Compound; Symmetry; Case; Method; Remark; Result
pristine m-WO₃(001); -; ordered monolayer of the thiol C12H10S (R-SH → RS* + H*, R = biphenyl-4-yl, H* on a surface anion), molecular coverage 3.69 nm⁻², 2 per periodic cell; BEEF-vdW on rev-vdW-DF2 geometries; "this kind of calculation missed its lab check; such changes were mostly too negative; protons moved, so the layer isn't quite the equation's product"; coating-induced vacuum level shift without band bending -1.96 eV
oxidative attack of peracetic acid on the Si–Ge bond of SiH(GeH₃)(SiH₃)–GeH₃ (a cluster mimicking SiGe) in aqueous medium; -; extra explicit H2O: 3, etchant: 1 mol/L, mechanism: one-step oxidation; ωB97M-V/SMD//B3LYP-D4; "this method missed its lab check; ωB97M-V's barriers for Ge and SiGe are far above those from measured etch rates"; "free energy of activation ΔG_act (25 °C, max. rise from reactants or any prior minimum) 121.9 kJ/mol; log₁₀(k_TST/s⁻¹) per bond (25 °C, [etchant] = 1 M) -8.6; log10 of the dilute-limit bimolecular TST rate constant per bond in M⁻¹ s⁻¹ at 25 °C -8.6"
RhCl(PF₃)₂* + H* -> Rh(PF₃)₂* + HCl* on Rh (111); -; -; optB88-vdW//rev-vdW-DF2; this method puts whole depositions too far uphill; ΔE of reaction with adsorbates at infinite separation 1.39 eV
threefold-coordinated Si atom (two Si neighbors, one O neighbor, one dangling bond) near the substrate interface in Si(001)/SiO₂/HfO₂ model 2; -; 0.6 Å deep in Si, interface 4, bottom Si(001)/SiO₂ interface; TASK; "one site in one model; the same calculation in HSE06 failed its lab check"; 0/-1 CTL with respect to the VBM of Si 0.85 eV
reaction Si(CH3)(OC(CH3)(CHC(CH3)(O)))* → acac* + SiCH3* on Cu(111); -; acac: acetylacetonate; rev-vdW-DF2; -; "d(Si–O) at the transition state for the bond being cleaved 2.70 Å; magnitude of the TS imaginary frequency with the slab atoms held fixed 31 cm-1; transition-state net Bader charge of the adsorbate -0.23 e; ΔZPE‡ (forward) -0.03 eV"
the reaction MoH2* → MoH* + H* on Mo(321); -; -; RPBE//rev-vdW-DF2; -; intrinsic activation energy of the surface step, from the adsorbed reactant 0.18 eV
HCl adsorbed on hydroxylated MgO(111), with 13.1 bridging OH per nm²; -; coverage 1.09 per nm², reacted: split into Cl (unbound) and H (on O), 1 Cl-H bond opened; HSE06-D3//r²SCAN+rVV10; "not checked against measurements; other products may be lower"; reactive chemisorption energy, gas-phase reference (negative = exothermic) -1.20 eV
amorphous In-Ga-Zn-O (In:Ga:Zn = 1:3:2); -; Zn atom (bonded to 5 O at 1.94 to 2.41 Å), quenched, defect-free, sample ID 2; r²SCAN; "such values missed their lab check; a learned potential made the glass"; "electric quadrupole interaction constant C_Q(⁶⁷Zn) 26.6 MHz; electric field gradient asymmetry parameter 0.44"
electron-impact cracking of RuBr₂(CO)₃ gas to RuBr(CO)₃⁺ + Br + 2e⁻; -; -; PBE0-D3(BJ)//ωB97X-D3(BJ); not checked against measurements; Eth (thermochemical, 0 K) 10.49 eV
C₂H₆(ads) → 2 CH₃(ads) on HfN(100) with Hf/N termination; -; -; RPBE//rev-vdW-DF2; "not checked against measurements; the program warned about an electronic state"; ΔE of reaction with adsorbates at infinite separation -0.60 eV
a Si dangling bond (backed by two O and one Si) near the interface of SiO2 on Si0.75Ge0.25(110) strained to Si; -; 1.4 Å into the amorphous SiO2 from interface 1, total charge 0, reaction: Si• + HF → Si-F + H; r²SCAN+rVV10 + transition-state theory with a kT/h prefactor; "one path at one site in one model; not checked against measurements"; "log10(k_forward [s⁻¹]), ZPE included, at 125 °C 4.3; log10(k_forward [s⁻¹]), ZPE included, at 400 °C 8.0; log10(k_reverse [s⁻¹]) at 125 °C, incl. ZPE -10.2; log10(k_reverse [s⁻¹]) at 400 °C, incl. ZPE -0.5"
cubic ScNi₂Ga; Fm3̄m, cubic; r2SCAN-relaxed structure; r²SCAN + spin-orbit coupling; -; average Fermi velocity 5.12 ×10⁵ m/s
monoclinic Nb₆C₅; C2/m, monoclinic; geometry optimized at the r²SCAN level, axis convention c < a < b; r²SCAN + spin-orbit coupling; -; average Fermi velocity 4.65 ×10⁵ m/s
wurtzite AlN; P63mc; As on Al's site, charge -3, spin 1/2, about C1 symmetry, nucleus: N with 3 Al at 1.79 to 1.81 Å, 2.57 Å from the atom with the most spin; HSE06; this charge is never the stable one; "¹⁴N principal hyperfine coupling constant (smallest in magnitude) 34.1 MHz; intermediate-magnitude principal value of the ¹⁴N hyperfine tensor 34.1 MHz; ¹⁴N hyperfine A-tensor eigenvalue with the largest absolute value 59.7 MHz; core contribution to A_iso(¹⁴N) -8.10 MHz"
GaN (wurtzite), Lu content 50% of cation sites; -; fully relaxed, one Ga₂₄Lu₂₄N₄₈ SQS, lowest unconstrained polarization switching pathway found for 48 f.u.; HSE06 on r²SCAN+rVV10 geometries; -; calculated Eg (at the transition state) 2.69 eV
gaseous Si(nPr); -; name: propylsilicon; ωB97M-V//ωB97X-D3(BJ); -; "proportion of Si 3p character in the vertically ionised molecular orbital 94 %; root-mean-square orbital radius r_rms of the electron removed by vertical ionization 1.7 Å"
reaction Cu(P(CH3)3)(acac)* + H* → Cu(P(CH3)3)* + Hacac* on Al-terminated θ-CuAl2(001); -; Hacac: acetylacetone (enol), acac: acetylacetonate; harmonic transition-state theory on r²SCAN+rVV10//rev-vdW-DF2; "the same calculation in rev-vdW-DF2 missed its lab check on barriers; the barrier may be far too high, as the path may not begin at the reactant's lowest pose; probably too high; only an estimate, as no saddle converged"; base-10 logarithm of the per-site reverse rate constant in s⁻¹ at 300 °C and unit coverages 2.8
gas-phase dissociation MoO(NMe2)2 → Mo(NMe2)2 + O; -; -; B2GP-PLYP-D3(BJ)//ωB97X-D3(BJ); not checked against measurements; dissociation energy at 0 K 7.08 eV
[Co(C₃H₆NO₃)(H₂O)₄]⁺ in aqueous solution; -; "octahedral, quartet, ligand bound by 1 amine N and 1 carboxyl O, protonated at alcohol O; ligand, in any protonation state: L-serinate"; ωB97M-V/SMD//B3LYP-D4 with no outer waters; -; "E(HOMO) -9.531 eV; LUMO level (possibly a diffuse orbital) 0.530 eV; continuum solvation energy -398.5 kJ/mol; dipole moment relative to the centre of mass 16.69 D"
Si₂₈B₆P₄O₇₅ glass (a borophosphosilicate with Si, B and P in the atomic proportions 14:3:2); -; reaction B-O + H2O → B-OH + H-O of one molecule with one B-O bond, local environment of one typical 1.38 Å bond: 3 O around the attacked B, 1 B and 1 P around the departing O, with a 142° bond angle at the latter; r²SCAN+rVV10; "this method missed its lab check on reaction energies; the glass is a bond-switching model"; energy change on reaction, starting from the free gas and the gas-free glass (negative when favoured) -0.40 eV
the gas-phase reaction CoCl2(NH3) → CoCl2 + NH3; -; -; PBE0-D3(BJ); this method missed its lab check; "bond dissociation enthalpy at 298 K 105.3 kJ/mol; reaction entropy ΔSr (298 K, 1 bar) 108 J/(mol K)"
cubic C; Fd3̄m, cubic; uniaxial tension along [111] superimposed on a constant hydrostatic pressure of 4 GPa, other stress components relaxed, stress and strain relative to the hydrostatic state; PBEsol; not checked against measurements; "ideal tensile strength (ITS, first local maximum in true stress) 93.0 GPa; ε_eng at peak tensile stress 13.4 %"
Sr dissolved interstitially in amorphous silicon nitride SiN:H with 20% H; -; q = +2 e, Fermi level in mid-gap, arithmetic mean over the global-minimum sites of the cells; PBEsol on r²SCAN geometries; "not checked against measurements; the glass is a bond-switching model; the guest binds to a flaw of the glass in some cells"; "solution energy relative to bulk Sr -1.72 eV; solution energy referenced to the isolated Sr atom -3.53 eV"
electron-impact dissociative attachment of SiH₂(PH₃) gas forming SiH(PH₃) and H⁻; -; -; ωB97M-V//ωB97X-D3(BJ); not checked against measurements; Eth (thermochemical, 0 K) 2.48 eV
reaction in which aqueous F⁻ cleaves the Si-Cl bond of SiH₃-Cl; -; microsolvated by 3 extra waters, 1 mol/L etchant, associative route; r²SCAN-D4/SMD//B3LYP-D4; "this method missed its lab check; no saddle was found, so a constrained structure stands in for it"; relative free energy of TS2 at 25 °C (Si-Cl cleavage, separated reactants taken as zero) -10.0 kJ/mol
orthorhombic TaNi₂TeSe; Pnma, orthorhombic; structure optimized with r2SCAN, axes chosen so that c > a > b; LAK + Boltzmann transport with a constant mean free path; "not checked against measurements; without dispersion, so weakly bound layers or chains may lie too far apart"; "transverse orbital magnetoresistance Δρ/ρ at Bλ = 100 T nm (averaged over three axes) 1.9 %; transverse orbital magnetoresistance Δρ/ρ at Bλ = 1000 T nm (averaged over three axes) 46 %; orbital Δρ∥/ρ0 averaged over three axes at Bℓ = 100 T·nm 1.2 %; orbital Δρ∥/ρ0 averaged over three axes at Bℓ = 1000 T·nm 14 %"
a-HfO₂/a-SiO₂ capacitor with TiN(001) top and bottom electrodes and an extra 1.7 O atoms per nm²; -; "O atom (bonded to 4 Hf at 2.08 to 2.49 Å; 3.6 Å from the defect's centre; 4.1 Å into the amorphous HfO2 from the electrode's outer plane) at interstitial N (2.1 Å into the amorphous HfO2 from the electrode's outer plane) in a stack"; r²SCAN ΔSCF; "atoms' shifts narrowly missed their lab check; one small model of the interface; includes a wider rearrangement of the stack; the shift's zero is unsure by a few tenths of an eV"; O 1s core-level shift relative to the mean binding energy 3 to 5.5 Å from the metal in defect-free amorphous HfO₂ -0.49 eV
Σ55 (9-52)[11-2] symmetric tilt grain boundary in bcc Ta; -; -; r²SCAN; not checked against measurements; ideal work of cleavage of the bulk crystal on the GB planes 5.67 J m-2
orthorhombic ZrNbP; Pnma, orthorhombic; structure optimized with r2SCAN, axes chosen so that c > a > b; LAK + Boltzmann transport with a constant mean free path; the same calculation in r2SCAN missed its lab check; "low-field Hall coefficient R0 for H ∥ a at T = 295 K -3.64 ×10⁻¹⁰ m³/C; ordinary RH at 295 K (H ∥ b, low-field limit, negative if electron-like) -1.81 ×10⁻¹⁰ m³/C; weak-field ordinary Hall constant at 295 K for a c-axis field (positive if hole-like) -6.82 ×10⁻¹⁰ m³/C; low-field ordinary Hall constant at 295 K, averaged over field directions (positive if hole-like) -4.09 ×10⁻¹⁰ m³/C"
clean GaN(101̄0) surface; -; "N atom (in C2H6N; bonded to 2 C, and to Ga of the surface) of the adsorbed product of the step SiMe3(NMe2) → SiMe3* + NMe2*, surface concentration Γ = 1.01 nm⁻²"; PBEsol ΔSCF on r²SCAN+rVV10 geometries; "not checked against measurements; the product may have lower forms"; EB(N 1s) − EB(N 1s of N bonded to 2 C and one Si in SiMe3(NMe2) gas) -1.42 eV
SiO₂ on the (001) surface of relaxed Si₀.₅Ge₀.₅; -; mean line of the regular Si atoms inside the Si0.5Ge0.5 in a stack; r²SCAN ΔSCF on HSE06 geometries; "one small model of the interface; the alloy is an ordered stand-in"; Si 2p CEBE relative to Ev of Si₀.₅Ge₀.₅, calibrated using a single measured line 99.72 eV
reaction AlH(Me-amd)* → Al(Me-amd)* + H* on Co(0001); -; Me-amd: N,N'-dimethylacetamidinate; rev-vdW-DF2; -; "d(Al–H) at the transition state for the bond being cleaved 2.13 Å; magnitude of the TS imaginary frequency with the slab atoms held fixed 475 cm-1; transition-state net Bader charge of the adsorbate 0.76 e; ΔZPE‡ (forward) -0.02 eV"